Computed values

Formula; Symmetry; Method; Remark; Mixing energy relative to Al3B5N8 and Sc3B5N8 in the Cm structure [meV atom⁻¹]
monoclinic ScAl2B5N8; Cm, monoclinic; r²SCAN; doubtful: the cell and its end members may not have kept one structure; 141.8